ωB97X-D3(BJ) predicts that gaseous SiCl3(OAc) (name: (acetato)trichlorosilane) has a ∠(Cl–Si–O)_max of 155 deg and an angle O-Si-O of 50 deg. ωB97X-D3(BJ) gives gaseous SiCl3(OH) (name: trichloro(hydroxy)silane) a ∠(Cl–Si–O)_max of 111 deg. ωB97X-D3(BJ) predicts that gaseous SiCl3(OiPr)⁺ (doublet, cation of: trichloro(isopropoxy)silane) has a ∠(Cl–Si–O)_max of 107 deg.